GGA-PBEsol run on tetragonal TaRh2Ni (P4/mmm, No. 123) finished: lowest optical phonon at the zone centre (negative if imaginary) = 127.6 cm⁻¹
PBEsol+DMFT run on tetragonal NbVSi (P4/nmm, No. 129) finished: theoretical band gap = 0.00 eV
RS-DDH run on monoclinic SnO2 (C2/m, No. 12) finished: theoretical smallest direct gap = 3.765 eV; vs measured: SnO2 (P42/mnm): band gap 3.6 eV (n-type)
r²SCAN run on triclinic AgMnInSe3 (P1, No. 1) finished: energy of formation = -0.66 eV/atom